{"compound": "RbY(SO4)2", "space_group": "P2/c", "method": "DFT (r2SCAN)", "nearest-neighbour bond length d(S–O) [Å]": 1.45, "nearest-neighbour bond length d(Y–O) [Å]": 2.27, "nearest-neighbour bond length d(Rb–O) [Å]": 2.98}